First-principles data

Compound & System & Method & Remark & Result \\
\hline
dissociation of adsorbed RuF5 into adsorbed RuF4 and F on Al-precovered Ru(0001) (13.8 Al atoms per nm²) & supercell area of 1.02 nm² & optB88-vdW//rev-vdW-DF2 & the same calculation in rev-vdW-DF2 missed its lab check on clean surfaces' barriers; further bonds break past the saddle & apparent activation energy relative to the gas-phase reactant -6.97 eV; transition-state destabilization relative to the clean surface, both energies referenced to the gas (positive = less stable) -2.74 eV \\
decomposition of SiH2I2* into SiHI2* and H* over Si-terminated C54 TiSi2(111) with N(CH3)2 preadsorbed at 3.7 × 10¹⁴ cm⁻² & supercell area of 1.36 nm² & RPBE//rev-vdW-DF2 & - & apparent activation energy relative to the gas-phase reactant 1.67 eV \\
surface reaction N2O* → N2* + O* over Ir(111) in the presence of 3.1 adsorbed acac groups per nm² & 1.61 nm² cell, acac: acetylacetonate & rev-vdW-DF2 & this method missed its lab check on clean surfaces' barriers; the layer has a lower arrangement that the search missed; the search may have missed a lower arrangement of the layer & apparent activation energy relative to the gas-phase reactant -0.87 eV \\
elementary step WCl6* → WCl5* + Cl* on Si-terminated WSi2(112) (tetragonal phase) at an initial Cl* coverage of 6.4 nm⁻² & supercell area of 1.24 nm² & optB88-vdW//rev-vdW-DF2 & the same calculation in rev-vdW-DF2 missed its lab check on clean surfaces' barriers; the layer has a lower arrangement that the search missed; the barrier may be too high, as the path starts above the reactants' lowest state; the surface itself rearranges; the layer rearranges into a higher form than its reference, and a lower one may exist; may include a further rebuilding of the surface; any barrier to entering the layer is left out & apparent activation energy relative to the gas-phase reactant -0.52 eV \\
dissociation of adsorbed Rh(CH2CHCH2)3 into adsorbed Rh(CH2CHCH2)2(CH2CHCH) and H on H-precovered Rh(111) (5.1 H atoms per nm²) & supercell area of 1.57 nm² & r2SCAN+rVV10//rev-vdW-DF2 & the same calculation in rev-vdW-DF2 missed its lab check on clean surfaces' barriers; the barrier may be far too high, as the path may not begin at the reactant's lowest pose; the barrier may be too low, as DFT didn't follow the whole path; any barrier to entering the layer is left out; the slab's lower magnetic state isn't used & apparent activation energy relative to the gas-phase reactant -0.98 eV \\
dissociation of adsorbed HCOOH into adsorbed CHOH and O on F-precovered Mo(321) (10.8 F atoms per nm²) & supercell area of 1.11 nm² & RPBE//rev-vdW-DF2 & any barrier to entering the layer is left out & apparent activation energy relative to the gas-phase reactant 0.79 eV \\
reaction Ru(acac)3* → Ru(CH3C(O)CC(CH3)O)(acac)2* + H* on Al-terminated RuAl(100) precovered with 1.9 CH3CH(CH2)CH3 per nm² & 1.61 nm² cell, acac: acetylacetonate & RPBE//rev-vdW-DF2 & any barrier to entering the layer is left out & apparent activation energy relative to the gas-phase reactant 2.32 eV \\
bond scission in Al(CH3)3* to give Al(CH3)2* and CH3* on Al-terminated Al3Ti(110) with a pre-existing Br adlayer of 8.6 atoms per nm² & supercell area of 1.4 nm² & r2SCAN+rVV10//rev-vdW-DF2 & the same calculation in rev-vdW-DF2 missed its lab check on clean surfaces' barriers; the layer has a lower arrangement that the search missed; the surface itself rearranges; counts from the reactant's rearranged layer; the top may be too high, as its layer is in a higher form than the reactant's; may include a further rebuilding of the surface; any barrier to entering the layer is left out & apparent activation energy relative to the gas-phase reactant 0.24 eV \\